crystal, symmetry, theory, remark, net magnetic moment [μB/atom]
zinc-blende CdSe, -, r2SCAN+rVV10, -, 0.00
ScTaC, P-3m1, r2SCAN, -, 0.00
Zr4WMo7O32, P1, r2SCANh, -, 0.00
CdAlSbSe, Pmn2_1, r2SCAN, -, 0.00
Hf4N, Cmce, r2SCAN, -, 0.00
ZrTiN2, R-3m, PBEsol, -, 0.00
Sc2V3O8, C2/m, r2SCAN, -, 0.00
Zn2ScSbO6, R3, r2SCAN, -, 0.00
LiCd2InS4, I-42m, HSE06, -, 0.00
ScRhSb, F-43m, r2SCAN, -, 0.00
TiCu3Al, R-3m, r2SCAN, -, 0.23
NiAs-type PtBi, P6_3/mmc, r2SCAN+rVV10, -, 0.00
HfNiRh2, P4/mmm, r2SCAN, -, 0.24
NiPdGa, C2/m, r2SCAN, -, 0.00
BiVO4, Pbcn, HSE06, -, 0.00
CaTa2O6, Pmma, HSE06, -, 0.00
PrBi7Ti6O24, P1, r2SCAN, 4f moments left out, 0.00
GaV3O9, C2/c, r2SCAN+U, -, 0.00
LiCa2Pd3, R-3m, r2SCAN, -, 0.00
Hf2RuAl3, P6_3/mmc, r2SCAN, the magnetic order is undecided, 0.07
Rb2NiO2, I4/mmm, r2SCAN, -, 0.00
CaCuF4, I4/mcm, r2SCAN+U+rVV10, -, 0.00
Ta8Mn, I4/mmm, r2SCAN, -, 0.20
Sm2Mn2O7, Fd-3m, r2SCAN, 4f moments left out, 0.55
HfTi2, P6/mmm, r2SCAN, -, 0.00
Y4CoTe, Pnma, r2SCAN+rVV10, -, 0.00
CdGaAsS, R3m, HSE06+D3, -, 0.00
HfVB4, P6/mmm, PBEsol, -, 0.00
Co4GeO8, F-43m, r2SCAN, -, 0.00
A-site-ordered perovskite SrCu3Sn4O12, -, r2SCAN+U, -, 0.15
SrCa7Sc16Se32, C2/m, HSEsol, -, 0.00
Ra2Mg(PO4)2, P21/c, r2SCAN, -, 0.00